Simulation summary

| Compound | Symmetry | Case | Theory | Remark | Result | measured |
|---|---|---|---|---|---|---|
| NiZnInSb | #156 | - | DFT (PBE) | - | volume per atom 19.7 Å³ per atom | - |
| Au2Hg6S3O | #25 | - | DFT-LDA | doubtful: it includes the strain energy of another functional's geometry | mixing energy relative to AuHg3O2 and AuHg3S2 in the Pmma structure 9.077 meV per atom | - |
| Ta2WMo3 | Amm2 | - | PET-MAD-S 1.6 (machine-learned potential) | - | G_VRH 85.82 GPa; polycrystalline Young's modulus (Hill) 223.1 GPa; Voigt-Reuss-Hill Poisson ratio ν_VRH 0.300; longitudinal sound velocity vl (polycrystalline) 4.623 km s⁻¹; aggregate shear-wave velocity VS 2.473 km s⁻¹; Debye temperature ΘD from the average sound velocity 323.4 K | - |
| InGaTe2 | #166 | (11-20) surface, d_slab = 8.3 Å | DFT (PBE) | doubtful: it includes the strain energy of another functional's geometry | surface energy 0.09 J m⁻² | - |
| NbWS3Te | #156 | Ta on the Nb site (Ta(Nb)), 1 out of 4 | SevenNet-l3i5 (machine-learned potential) | doubtful: it includes the strain energy of another functional's geometry | energy of substitution 0.05 eV | - |
| Al6WO12 | #148 | - | DFT (PBE) | - | volume per atom 9.3 Å³ per atom | - |
| NbWSe4 | #8 | atomically thin sheet, 2-layer stack | rev-vdW-DF2 | - | vacuum work function 5.53 eV | - |
| Na3LiI4 | R-3m | (10-10) surface, 5.2 Å film | DFT (PBE) | - | ionization energy 5.67 eV | - |
| Ni2Pt2GeSi3 | #6 | - | DFT (PBE) | - | density 9.669 g/cm^3; ⟨dNN⟩ 2.397 Å; unit-cell parameter a 5.466 Å; cell length b 3.544 Å; c-axis length 5.891 Å; cell angle beta (conventional cell) 90.55 degrees | - |
| Hf2PtNiSn2 | #160 | - | PET-OMat-S (machine-learned potential) | - | bulk modulus B 131 GPa | - |
| ScAgSn | #189 | Pb on the Ag site (Pb(Ag)), 11.1% Pb doping | DFT (PBEsol) | - | mean density of states in a window of roughly ±0.4 eV centred on EF 0.462 states/eV per atom | - |
| TiFeH2 | #65 | - | DFT (PBEsol) | doubtful | mean density of states in a window of roughly ±0.4 eV centred on EF 0.660 states/eV per atom | - |
| cubic BaTiO3 | Pm-3m | - | HSE06 hybrid DFT | - | calculated bandgap energy 3.16 eV | band gap 3.41 eV (thermal gap from high-temperature equilibrium conductivity (above 600 C), conductivity minimum vs PO2) |
| CuPt-ordered Ga2AsSb | #160 | (11-20) surface, d_slab = 8.5 Å | revPBE | - | CBM depth below vacuum 3.62 eV | - |
| RhIr3O8 | Cmmm | neutral Rh-on-Ir antisite (site 2 of 2), 24-atom cell | DFT (PBEsol) | - | mean density of states in a window of roughly ±0.4 eV centred on EF 0.473 states/eV per atom | - |
| t-HfO2 | - | (100) surface, d_slab = 5.3 Å | DFT-LDA | - | CBM depth below vacuum 2.38 eV | HfO2 (phase not stated): electron affinity 2.7 eV |